First-principles data

According to BEEF-vdW, ZrSeTe (C2/m) (+1.6% uniaxial strain along [100], other dimensions held) has a DOS near E_F (about ±0.2 eV) of 0.140 states/eV per atom.
According to SevenNet-l3i5 (machine-learned potential), Rb2BaSrSb2 (P-4m2) has a lowest Γ-point phonon frequency excluding acoustic modes (imaginary reported as negative) of 31.20 cm-1.